Task: estimate the r2SCAN shifted to the HSE06 gap with spin–orbit coupling result for Cs₂Ca₂BiAs (space group P4mm).
Answer: calculated absorption onset energy minus bandgap 0.24 eV, photon energy at which the direct absorption coefficient reaches 10 μm⁻¹ 2.30 eV, direct-transition absorption coefficient α(589 nm) 5.7 per μm and ideal solar cell efficiency for a 0.5 μm thick absorber with direct absorption only 25.5 %

Q: What does r2SCAN+rVV10 shifted to the HSE06 gap give for CuPaSn2S5 (space group Cmc21)?
A: The calculated absorption onset energy minus bandgap is 0.44 eV, the photon energy at which the direct absorption coefficient reaches 10 μm⁻¹ is 2.20 eV, the direct-transition absorption coefficient α(589 nm) is 6.8 per μm and the ideal solar cell efficiency for a 0.5 μm thick absorber with direct absorption only is 22.0 %.